Computed values

When Mg$_{2}$PtAl in No. 194 is calculated with hybrid DFT (HSE06), the heat of formation is -0.80 eV per atom.
We ran DFT (r2SCAN) on ScInAl$_{2}$N$_{4}$ in No. 160 and found that its heat of formation is -1.15 eV per atom.
We ran r²SCAN+D3(BJ) on Y2Cu2In in Immm and found that its heat of formation is -0.40 eV per atom.
When TiNbSiC in No. 186 is calculated with DFT-PBEsol, the heat of formation is -0.78 eV per atom.